Simulation summary

Q: What does r2SCAN+rVV10 give for W3B4 (Immm)?
A: The heat of formation is -0.26 eV/atom.

Task: estimate the MS-B86bl result for Hf3Si2 (P4/mbm).
Answer: heat of formation -0.77 eV/atom

Q: What does PET-MAD-S 1.6 (machine-learned potential) give for TaPt4SSe9 (P3m1) (remark: doubtful: it includes the strain energy of another functional's geometry)?
A: The heat of formation is -0.56 eV/atom.

Task: estimate the LAK result for In5PAs4 (I4/mmm) (remark: doubtful: it includes the strain energy of another functional's geometry).
Answer: heat of formation -0.06 eV/atom

Task: estimate the SevenNet-l3i5 (machine-learned potential) result for In3SbAs2 (Imm2).
Answer: heat of formation -0.19 eV/atom

Q: What does DFT-PBE give for CaFe6Ni3As5 (P63/mmc)?
A: The heat of formation is -0.25 eV/atom.

Task: estimate the r2SCAN+D3(BJ) result for C46H44N6S2 (P-1).
Answer: heat of formation -0.02 eV/atom

Task: estimate the DFT-PBEsol result for CaFe2C2 (I4/mmm).
Answer: heat of formation -0.15 eV/atom

Q: What does DFT-PBEsol give for BaAgAsS4 (I-4) (remark: doubtful: it relaxed to a cell whose proportions differ from the given one's by over 8%)?
A: The heat of formation is -0.64 eV/atom.

Task: estimate the DFT-r2SCAN result for In3Se4 (R-3m) (remark: doubtful: it includes the strain energy of another functional's geometry).
Answer: heat of formation -0.64 eV/atom

Task: estimate the PET-OMat-S (machine-learned potential) result for Sn2HgBi2 (I4/mmm).
Answer: heat of formation 0.10 eV/atom

Q: What does DFT-PBEsol give for NiAg2Mn2O6 (R-3) (remark: not the ground state)?
A: The heat of formation is -1.09 eV/atom.

In the lab, SnBr2 (Pnma) shows a formation enthalpy of -266.3 kJ/mol (298 K).
Q: What does DFT-HSE06 give for SnBr2 (P-3m1) (remark: doubtful: it includes the strain energy of another functional's geometry)?
A: The heat of formation is -0.82 eV/atom.

Task: estimate the DFT-PBEsol result for ZrInAl2 (P4/mmm).
Answer: heat of formation -0.35 eV/atom

Task: estimate the DFT-PBEsol result for SrY2S3 (Immm).
Answer: heat of formation -2.11 eV/atom

Q: What does DFT-PBEsol give for Ga4AlN2As3 (R3m)?
A: The heat of formation is -0.21 eV/atom.